Simulation summary

* Cs2KAl3F12 (R-3m): DFT (r2SCAN) (remark: without LO-TO splitting) highest zone-center phonon frequency 700 cm-1
* ordered Mg0.2Cd0.8O (I-4): DFT (r2SCAN) vibrational free energy (50 K) 52 meV/atom, vibrational free energy (100 K) 49 meV/atom, vibrational free energy (200 K) 34 meV/atom, vibrational free energy (298 K) 11 meV/atom, vibrational free energy (600 K) -97 meV/atom, vibrational free energy (1000 K) -299 meV/atom
* BaAg2SnS4 (I222): DFT (r2SCAN) largest shear thickness coupling k2 0.3 %, largest clamped film e31f 0.11 C/m², largest harvesting figure 0.1 GPa
* Zr5CuSn3 (P63/mcm): DFT (r2SCAN) highest mode slope 3.5 cm-1/GPa, highest mode Gruneisen parameter 1.63, least Gruneisen parameter of modes from 50 cm-1 0.6, bulk modulus 117 GPa
* Mg3BiN (Pm-3m), temp. 300 K: DFT (r2SCAN) lattice thermal conductivity 6.6 W/(m K), isotopically pure lattice thermal conductivity 6.8 W/(m K), lattice thermal conductivity in 100 nm grains 4.5 W/(m K), lattice thermal diffusivity 3.1 mm²/s, isochoric heat capacity 2.14 MJ/(m³ K), heat capacity weighted anharmonic linewidth percent of frequency 1.9
* CaAlSiN3 (P21): DFT (r2SCAN) electron Frohlich coupling 1.92, electron polaron binding 164 meV, electron polaron mass 1.7 m_e, hole Frohlich coupling 2.59, hole polaron binding 221 meV, hole polaron mass 3.4 m_e
* antifluorite Li2Te (Fm-3m): DFT (r2SCAN) mean on site force constant (Li) 33 N/m, mean on site force constant (Te) 70 N/m
* Cd4SeS3 (Pmn21): r²SCAN and r²SCAN+rVV10 (remark: signs depend on the cell's orientation) Pockels coefficient (r33) 3.19 pm/V, Pockels coefficient (r23) -1.65 pm/V, Pockels coefficient (r13) -1.64 pm/V, Pockels coefficient (r51) -1.57 pm/V, Pockels coefficient (r42) -1.56 pm/V